Computed values

## InGa2P3 (R3)
DFT-PBEsol results
mass per unit volume: 4.415 g/cm^3
mean NN distance: 2.382 Å
length of lattice vector a: 6.817 Å
unit-cell edge length c: 19.47 Å
average distance from the P site to its 4 nearest neighbors: 2.420 Å

## NaLi3V4O12 (C2)
PBE+U results
maximum site-projected spin moment: 0.000 μB